crystal & case & method & remark & total EI cross section (10 eV) [Å²] & total EI cross section (12 eV) [Å²] & total EI cross section (15 eV) [Å²] & total EI cross section (20 eV) [Å²] & total EI cross section (30 eV) [Å²] & total EI cross section (50 eV) [Å²] \\
\hline
gaseous Rh(OMe)3 & name: trimethoxorhodium & binary-encounter-Bethe (BEB) theory on Hartree-Fock orbitals with an ωB97M-V threshold & not checked against measurements; Hartree-Fock's electronic state may differ from DFT's & 0.160 & 0.464 & 1.66 & 4.71 & 10.2 & 15.3 \\